Computed values

With r2SCAN on r2SCAN+rVV10 geometries, we obtain for one triplet O2 molecule in a-Al$_2$O$_3$ (at one cell's bottleneck, in a ring of 5 Al and 5 O atoms, centred 1.92 Å from the nearest atom of the undisturbed glass, closest contact O to Al 2.14 Å) (remark: not checked against measurements; a learned potential made the glass; the search can miss sites where the gas takes an electron or reacts; for the intact gas, which may also react with the glass; the gas is partly an ion, which semilocal DFT favours; some of the gas's spin passes to the glass; a lower path may be missing) an overall permeation barrier along the optimal minimum-energy path (MEP) through the glass, referenced to the isolated gas species of 4.12 eV and a diffusion barrier (highest point on the lowest-barrier path through the glass, relative to the lowest-energy site) of 3.37 eV.
With r2SCAN on r2SCAN+rVV10 geometries, we obtain for one H2O molecule in a-CaMgSi$_2$O$_6$ (at one cell's bottleneck, in a ring of 3 Mg, 2 Si and 5 O atoms, centred 1.52 Å from the nearest atom of the undisturbed glass, closest contact H to O 1.54 Å) (remark: not checked against measurements; a learned potential made the glass; bonds of the glass change; for the intact gas, which may also react with the glass; one of the path's saddles is unconfirmed, so the barrier may be too low; a lower path may be missing) an overall permeation barrier along the optimal minimum-energy path (MEP) through the glass, referenced to the isolated gas species of 0.52 eV and a diffusion barrier (highest point on the lowest-barrier path through the glass, relative to the lowest-energy site) of 1.72 eV.
With PBE0-D3(BJ) on r2SCAN+rVV10 geometries, we obtain for one N2 molecule in amorphous SiOₓ with x = 1.5 (modelled as Si44O66) (remark: not checked against measurements; the glass is a bond-switching model; in some cells the top is approximate, as no saddle converged) a permeation energy barrier ΔE$_{perm}$ (top of the easiest pathway through the glass, with the free gas as zero), median value for 5 cells of 1.04 eV.
With r2SCAN on r2SCAN+rVV10 geometries, we obtain for one HCl molecule in a-TiSi$_2$O$_6$ (at one cell's bottleneck, in a ring of 3 Ti, 3 Si and 6 O atoms, centred 2.05 Å from the nearest atom of the undisturbed glass, closest contact H to O 2.16 Å) (remark: not checked against measurements; a learned potential made the glass; for the intact gas, which may also react with the glass) an overall permeation barrier along the optimal minimum-energy path (MEP) through the glass, referenced to the isolated gas species of 1.82 eV and a diffusion barrier (highest point on the lowest-barrier path through the glass, relative to the lowest-energy site) of 2.02 eV.